Zr$_2$Ni$_4$ZnAl intermetallic (P-3m1, #164) | SevenNet-0 (machine-learned potential) (remark: without LO-TO splitting) | ω$_{max}$(Γ): 307 cm^-1